First-principles data

When a titanium atom occupying a niobium lattice site in NbS (P-3m1, trigonal) (1 in 18) is calculated with hybrid DFT (HSE06), the density of states N(E) averaged over approximately E_F ± 0.4 eV is 0.494 states/eV per atom.

When a neutral vacancy on the iridium sublattice in SrCaIr2Si2 (P4mm, tetragonal) (24-atom cell) is calculated with hybrid DFT (HSE06), the density of states N(E) averaged over approximately E_F ± 0.4 eV is 0.412 states/eV per atom.

When Ga substituting for Zn (site 2 of 3) in Sr2Zn4InAl3 (C222) (1 in 12) is calculated with HSE12s, the density of states N(E) averaged over approximately E_F ± 0.4 eV is 0.316 states/eV per atom.

When a neutral Co vacancy (9-fold site) in NbCo2Te3 (P21/m) (24-atom cell) is calculated with DFT (LDA), the density of states N(E) averaged over approximately E_F ± 0.4 eV is 0.865 states/eV per atom, the degree of spin polarisation around E_F is -28.12 %, the net spin magnetic moment per cell is 6.458 μ_B and the largest local spin magnetic moment μ_spin is 1.189 μ_B.

We ran DFT (r2SCAN) on a neutral vacancy on the platinum sublattice (site 2 of 3) in WPt5 (Cmmm, orthorhombic) (36-atom cell) and found that its density of states N(E) averaged over approximately E_F ± 0.4 eV is 0.802 states/eV per atom.

When a neutral silver-on-sodium antisite defect (site 2 of 2) in Na2AgPbCl6 (R3, rhombohedral) (30-atom cell) is calculated with DFT (r2SCAN), the density of states N(E) averaged over approximately E_F ± 0.4 eV is 0.348 states/eV per atom.

We ran DFT (PBEsol) on a neutral vacancy on the tantalum sublattice (site 2 of 2) in ZrTa3C4 (I4/mmm, tetragonal) (32-atom cell) and found that its density of states N(E) averaged over approximately E_F ± 0.4 eV is 0.254 states/eV per atom.

When a bismuth atom occupying a tantalum lattice site in 3R-TaSe2 (6.25% Bi) is calculated with optB88-vdW, the density of states N(E) averaged over approximately E_F ± 0.4 eV is 0.544 states/eV per atom.